First-principles data

## BiSO (I4/mmm, No. 139)
SOGGA results
remark: doubtful: it includes the strain energy of another functional's geometry
ΔHf: -0.87 eV/atom